Calculated properties

With transition-state theory on r²SCAN+rVV10 (no better than guessing on published processes), we obtain for the initial uptake of tricarbonyl(trimethylenemethane)ruthenium after the inhibitor butanal (100 Pa; a full layer wherever it stays) on bare Ru(0001) versus hydroxylated monoclinic ZrO2(-111), with 4.5 bridging OH per nm² (precursor at 10 Pa) (remark: this method missed its lab check on sticking probabilities; first steps on ideal surfaces, not a film's selectivity; the limits are for a further step that takes 1 s or no time; this approach missed its lab check on selectivity; uptake on Ru(0001) may be too high; uptake on ZrO2 is rough) a lower estimate of log10 of the relative uptake rate, Ru(0001) vs. ZrO₂, at T = 150 °C of 6.2, a lower estimate of log10 of the relative uptake rate, Ru(0001) vs. ZrO₂, at T = 250 °C of -4.3, a lower estimate of log10 of the relative uptake rate, Ru(0001) vs. ZrO₂, at T = 350 °C of -3.6, a maximum log10 ratio of uptake rates, Ru(0001) over ZrO₂, at 150 °C (upper bound) of 12.0, a maximum log10 ratio of uptake rates, Ru(0001) over ZrO₂, at 250 °C (upper bound) of 2.4 and a maximum log10 ratio of uptake rates, Ru(0001) over ZrO₂, at 350 °C (upper bound) of 2.0.